Calculated properties

| Crystal | Symmetry | Case | Theory | Remark | Result |
|---|---|---|---|---|---|
| monoclinic La2Ti2O7 | C2/m | - | r2SCAN+D3(BJ)-ATM | without LO-TO splitting | highest optical phonon frequency at Γ 849 cm^-1 |
| hexagonal SiSn | P6_3mc | -2% (0001) biaxial strain | GFN1-xTB (tight binding) | without LO-TO splitting | highest optical phonon frequency at Γ 371 cm^-1 |
| tetragonal HfZrZnIn | I4/mmm | under an applied pressure of 10 GPa | HSE06 | - | V/N 18 Å³/atom |
| monoclinic BiGaO3 | Cm | - | HSE06 | - | calculated electronic band gap 3.5 eV |
| rhombohedral MgCdO2 | R3m | +2.4% (0001) biaxial strain | PBEsol | - | calculated electronic band gap 0.7 eV |
| tetragonal SrGa2Bi | P4/mmm | - | PBEsol | - | bulk modulus K 42 GPa |
| chalcopyrite GaAlN2 | - | -1.5% (001) biaxial strain | HSE06 | - | calculated E_g^dir 4.388 eV; elastic strain energy 4.772 meV per atom; half-trace of the in-plane stress tensor (compression negative) -4.619 GPa |
| In4PbS3 | I4/mmm | - | r²SCAN | - | lowest Γ-point phonon frequency excluding acoustic modes (imaginary reported as negative) -39.19 cm^-1 |